one-shot HSE06 on r²SCAN+rVV10 orbitals and geometries gives a slab model of the tetragonal ZrO$_{2}$ (001) surface (P42/nmc, free-standing, 6 cation layers) (clean (1×2) slab, indexed to a 3.6 Å × 3.6 Å × 5.2 Å cell) (remark: not checked against measurements; the k-mesh can miss a band edge) an E$_{ea}$ relative to the bulk conduction-band edge (mean of both sides) of 3.04 eV.